Simulation summary

When KIrTe2 [P6_3/mmc] is calculated with DFT-r2SCAN, the lowest optical phonon at the zone centre (negative if imaginary) is 23.02 cm⁻¹, the mean electronic relative permittivity is 10.75 and the long-wavelength refractive index (mean over directions) is 3.279.
When CsCl-type CoSi [Pm-3m] (+0.5% uniaxial strain along [001]) is calculated with PBEsol+SOC, the density of states within about 0.2 eV of the Fermi level is 0.894 states/eV per atom, the largest spin moment on one atom is 0.471 μB and the largest orbital moment on one atom, in size is 0.013 μB.
When beta-Zn2P2O7 [C2/m] is calculated with r2SCANh, the calculated band gap is 5.6 eV.
When PtNi5Sn2 [I4/mmm] is calculated with SevenNet-l3i5 (machine-learned potential), the elastic constant C44 is 65.55 GPa, the Poisson's ratio (Hill average) is 0.346, the longitudinal speed of sound in a polycrystal is 4.557 km/s, the transverse speed of sound in a polycrystal is 2.210 km/s and the elastic Debye temperature is 308.8 K.
We ran DFT (LDA) on Zn2InGa [P4/mmm] and found that its volume is 17 Å³/atom.
We ran DFT-PBEsol on Ti2ZnSn [P4/mmm] and found that its density of states within about 0.2 eV of the Fermi level is 0.771 states/eV per atom, its mean Fermi velocity is 3.577 10⁵ m/s, its shear modulus (Hill average) is 67.89 GPa, its Young's modulus (Hill average) is 171.4 GPa, its elastic constant C11 is 175.3 GPa and its elastic constant C12 is 87.47 GPa.
We ran PET-OMat-S (machine-learned potential) on Sr2PdIn3 [Cm] (remark: without LO-TO splitting) and found that its highest zone-center phonon frequency is 138 cm-1.
We ran DFT-r2SCAN on AgPtCu [P4/nmm] (on the lattice of CoPtCu) and found that its mean distance to the nearest neighbour is 2.513 Å and its mean distance from the Ag site to its 12 nearest neighbours is 2.714 Å.
When V6GeAs [Pm-3] is calculated with DFT-r2SCAN, the phonon-limited resistivity at 300 K is 91 μΩ cm.
When FeC2N2SeS [Cm] is calculated with DFT (LDA) (remark: not the ground state), the net magnetic moment is 0.6 μB/atom.
We ran DFT-r2SCAN on gallium(III) phosphide (GaP) and found that its mean lattice thermal conductivity at 300 K is 102.9 W/(m K) and its mean lattice thermal conductivity at 300 K with a single isotope of each element is 114.3 W/(m K). In experiments on GaP (F-43m), the thermal conductivity is 77 W/(m K) (zincblende, 298 K).
When GaBr2Cl [P1] is calculated with rVV10, the formation energy is -1.1 eV/atom.
We ran DFT-HSE06 on Sc3Ru2Al [P4/mmm] and found that its formation energy is -0.7 eV/atom.
When Ba2LaRuO6 [R-3] (+1% uniaxial strain along [0001]) is calculated with DFT-HSE06 (remark: not the ground state), the net magnetic moment is 0.3 μB/atom.
When Pt3In [R-3m] is calculated with DFT-r2SCAN, the calculated band gap is 0.0 eV. Experiment gives Pt3In (Cu3Au type, Pm-3m) a band gap of 0 eV (a metal, no gap).
When Cs3OI [Pm-3m] is calculated with DFT-PBEsol (remark: without LO-TO splitting), the highest zone-center phonon frequency is 71 cm-1.